First-principles data

[rev-vdW-DF2] cyclo-BBB adsorbed on Mo(110): shortest bond from adsorbate B to surface Mo = 2.15 Å, longest B-B bond length within the adsorbate = 1.71 Å